Simulation summary

With HSE, we obtain for a chlorine atom occupying a nitrogen lattice site (ClN) in 2H-aluminium nitride (charge -1, spin 1/2, about Cs symmetry, nucleus: Cl with 4 Al at 2.10 to 2.36 Å, part of the defect, 2.31 Å from the atom with the most spin) (remark: the isotropic part lacks core polarization; in a test radical the isotropic part was over 25% off the all-electron value) a ³⁵Cl HFC tensor principal component (smallest in magnitude) of -1.77 MHz, a ³⁵Cl principal hyperfine coupling constant of intermediate magnitude of -12.4 MHz and a largest-magnitude principal value of the ³⁵Cl hyperfine tensor of 12.6 MHz.